Q: What does r²SCAN+rVV10 give for InP (T = 300 K)?
A: The phonon frequency at which cumulative κ_lat reaches 50% of the total is 49 1/cm and the phonon frequency at which cumulative κ_lat reaches 90% of the total is 87 1/cm.